Calculated properties

When the recoil ejection of SiF3 from the surface of Si(111), with one H on each top Si atom, then modified (added HF: 5.2 per nm²) (kick along the outward normal to the group SiF3 as a whole, which has 1 Si-Si bond to the surface and whose Si lies 1.13 Å below the highest atom, 1.15 nm² cell at 0 K, one trajectory after a recoil of 6.271 eV) is calculated with r2SCAN molecular dynamics, the increase in potential energy at t = 146.8 fs is 4.49 eV and the increase in potential energy at t = 191.8 fs is 4.76 eV.
When one impact of a neutral 6.8 eV Xe atom on bare Pt(111) (incident at 30° from the normal, on a line that passes 1.38 Å from Pt at the top and 1.86 Å from Pt at the top, slab at 0 K, depths below the host's highest atom, negative above it) is calculated with r2SCAN molecular dynamics (remark: one trajectory, not a mean), the increase in potential energy at t = 122.8 fs is 2.16 eV, the increase in potential energy at t = 152.8 fs is 2.35 eV, the increase in potential energy at t = 211.7 fs is 2.11 eV, the increase in potential energy at t = 240.4 fs is 1.99 eV, the increase in potential energy at t = 269.2 fs is 1.90 eV and the increase in potential energy at t = 327 fs is 1.21 eV.
We ran r2SCAN molecular dynamics on one impact of a neutral 8 eV He atom on pristine tungsten (100) surface (target at 0 K, bombarded at normal incidence, line of incidence 1.86 and 1.91 Å from two W atoms in the top surface plane, depth zero at the highest host atom, negative on the vacuum side) (remark: one trajectory, not a mean) and found that its increase in potential energy at t = 22.8 fs is 6.58 eV, its increase in potential energy at t = 26.6 fs is 5.98 eV, its increase in potential energy at t = 41.2 fs is 3.56 eV, its increase in potential energy at t = 49.7 fs is 1.02 eV, its increase in potential energy at t = 53.4 fs is 0.72 eV and its increase in potential energy at t = 60.7 fs is 0.69 eV.